{"formula": "hydroxylated m-ZrO2(-111) slab with 4.5 bridge-bonded OH per nm² of surface", "case": "C atom (in C7H12HfNO; bonded to 3 H and N; one of 2 alike) of the adsorbed product of the step O-Hf(C5H5)(NMe2)2* + H2O → O-Hf(C5H5)(NMe2)(OH)* + HNMe2 (earlier: HfCp(NMe2)3 binds at O-H and loses NMe2 as HNMe2), adsorption density 0.75 nm⁻²", "xc": "HSE06 ΔSCF on r2SCAN+rVV10 geometries", "remark": "its lab check passed, but had no case like this; the product may have lower forms", "core-level C 1s binding energy (from the vacuum level of the adsorbate-free surface, calibrated to one measured line) [eV]": 290.25}
{"formula": "hydroxylated m-HfO2(-111) with terminal and bridging OH coverages of 2.3 and 2.3 nm⁻²", "case": "C atom (bonded to O and W; one of 5 alike) of intact adsorbed W(CO)6, adsorption density 0.76 nm⁻²", "xc": "PBEsol ΔSCF on r2SCAN+rVV10 geometries", "remark": "its lab check passed, but had no case like this; a bond of the surface opens", "core-level C 1s binding energy (from the vacuum level of the adsorbate-free surface, calibrated to one measured line) [eV]": 291.60}
{"formula": "α-cristobalite SiO2(101) with 4.9 single silanols per nm²", "case": "C atom (in C12H30HfN3; bonded to 2 H, N and C; one of 6 alike) of the adsorbed product of the step O-H* + Hf(NEt2)4 → O-Hf(NEt2)3* + HNEt2, coverage 0.61 per nm²", "xc": "PBEsol ΔSCF on r2SCAN+rVV10 geometries", "remark": "its lab check passed, but had no case like this; the product may have lower forms", "core-level C 1s binding energy (from the vacuum level of the adsorbate-free surface, calibrated to one measured line) [eV]": 290.51}
{"formula": "Si(100)-(2×1), with one H on each dimer atom", "case": "C atom (in C7H10Ru; bonded to H, 2 C and Ru; one of 4 alike) of the adsorbed product of the step Si-H* + Ru(EtCp)(dmpd) → Si-Ru(EtCp)* + Hdmpd (dmpd = 2,4-dimethylpentadienyl), coverage 0.85 per nm²", "xc": "PBEsol ΔSCF on r2SCAN+rVV10 geometries", "remark": "its lab check passed, but had no case like this; the product may have lower forms", "core-level C 1s binding energy (from the vacuum level of the adsorbate-free surface, calibrated to one measured line) [eV]": 289.71}
{"formula": "bare Ru(0001) surface", "case": "C atom (bonded to 2 H, O and C) of intact adsorbed SiMe3(OEt), adsorption density 0.99 nm⁻²", "xc": "PBEsol ΔSCF on r2SCAN+rVV10 geometries", "remark": "its lab check passed, but had no case like this; at best metastable, as a reacted form is lower", "core-level C 1s binding energy (from the Fermi level, calibrated to one measured line) [eV]": 286.15}
{"formula": "bare Mo(110) surface", "case": "C atom (in CH3S; bonded to 3 H and S) of reacted MeSH (split into CH3S (on Mo) and H (on Mo)), adsorption density 0.89 nm⁻²", "xc": "r2SCAN ΔSCF on r2SCAN+rVV10 geometries", "remark": "its lab check passed, but had no case like this; other products may be lower", "core-level C 1s binding energy (from the Fermi level, calibrated to one measured line) [eV]": 284.90}
{"formula": "amorphous Al2O3 with a surface OH density of 7.2 nm⁻²", "case": "C atom (bonded to N and 3 C) of intact adsorbed tBuNH2, adsorption density 0.90 nm⁻²", "xc": "PBEsol ΔSCF on r2SCAN+rVV10 geometries", "remark": "one small patch, and a learned potential made the glass; the surface is metastable, as it has a lower form", "core-level C 1s binding energy (from the vacuum level of the adsorbate-free surface, calibrated to one measured line) [eV]": 292.07}
{"formula": "bare RuAl(110)", "case": "C atom (bonded to O and S, and to 2 Ru of the surface) of intact adsorbed COS, coverage 1.00 per nm²", "xc": "PBEsol ΔSCF on r2SCAN+rVV10 geometries", "remark": "its lab check passed, but had no case like this; at best metastable, as a reacted form is lower", "core-level C 1s binding energy (from the Fermi level, calibrated to one measured line) [eV]": 285.59}
{"formula": "bare Ir(111) surface", "case": "C atom (in C14H17Ru; bonded to H and C, and to 2 Ir of the surface) of reacted Ru(EtCp)2 (split into C14H17Ru (on Ir) and H (on Ir)), adsorption density 0.98 nm⁻²", "xc": "r2SCAN ΔSCF on r2SCAN+rVV10 geometries", "remark": "its lab check passed, but had no case like this; other products may be lower", "core-level C 1s binding energy (from the Fermi level, calibrated to one measured line) [eV]": 283.64}
{"formula": "bare W(110) surface", "case": "C atom (bonded to H and 2 C, and to W of the surface; one of 3 alike) of intact adsorbed aniline, adsorption density 0.88 nm⁻²", "xc": "RPBE ΔSCF on r2SCAN+rVV10 geometries", "remark": "its lab check passed, but had no case like this", "core-level C 1s binding energy (from the Fermi level, calibrated to one measured line) [eV]": 284.21}